MnFeO3 (space group P-1, triclinic) | r2SCAN+U | density 5.17 g/cm³ | energy above competing phases 24 meV/atom; vs measured: MnFeO3 (bixbyite, Ia-3): density = 4.945 g/cm³